DFT results

Task: estimate the DD-PBE0 on HSE06 geometries result for substitutional manganese on the gallium site complexed with substitutional magnesium on the gallium site in GaN (gallium nitride) (charge 0, spin 3/2, about Cs symmetry, nucleus: Ga with 4 N at 1.90 to 2.01 Å, 3.23 Å from the atom with the most spin, mean of 2 alike).
Answer: e²qQ/h for ⁶⁹Ga 18.6 MHz and spin density integrated over the atom's Voronoi cell 0.010 electrons

Task: estimate the r²SCAN on HSE06 geometries result for the gallium vacancy complexed with substitutional indium on the gallium site in β-gallium oxide (space group C2/m, No. 12) (charge -1, spin 1, on the Ga site with 4 O at a mean 1.84 Å and the Ga site with 6 O at a mean 2.00 Å, about Cs symmetry, nucleus: Ga with 6 O at 1.92 to 2.10 Å, 8.52 Å from the atom with the most spin, mean of 2 alike).
Answer: e²qQ/h for ⁶⁹Ga 11.8 MHz and spin density integrated over the atom's Voronoi cell -0.007 electrons

Q: What does DD-PBE0 on HSE06 geometries give for Ga on Al's site next to Hf on Al's site in α-Al2O3 (space group R-3c) (charge 0, spin 1/2, about C3 symmetry, nucleus: Ga with 3 O at 1.87 Å, part of the defect and with the most spin) (remark: this charge is never the stable one)?
A: The e²qQ/h for ⁶⁹Ga is -5.32 MHz and the spin density integrated over the atom's Voronoi cell is 0.335 electrons.

Q: What does DD-PBE0 on HSE06 geometries give for substitutional gallium on the silicon site complexed with substitutional gallium on the silicon site in 4H-silicon carbide (4H polytype, charge -1, spin 1/2, on the hexagonal site of Si and the hexagonal site of Si, about Cs symmetry, nucleus: Ga with 4 C at 1.98 to 2.03 Å, part of the defect, 2.01 Å from the atom with the most spin, mean of 2 alike)?
A: The e²qQ/h for ⁶⁹Ga is 25.5 MHz and the spin density integrated over the atom's Voronoi cell is 0.029 electrons.

Q: What does DFT-HSE06 give for substitutional lithium on the zinc site complexed with substitutional aluminum on the zinc site in InGaZnO<sub>4</sub> (IGZO) (space group P2/m, No. 10) (Ga and Zn ordered in rows, charge +1, spin 1/2, about C1 symmetry, nucleus: Ga with 5 O at 1.87 to 2.12 Å, 1.92 Å from the atom with the most spin) (remark: the sign means little, as η is near 1)?
A: The e²qQ/h for ⁶⁹Ga is 12.9 MHz and the EFG asymmetry (V<sub>xx</sub> − V<sub>yy</sub>)/V<sub>zz</sub> is 0.92.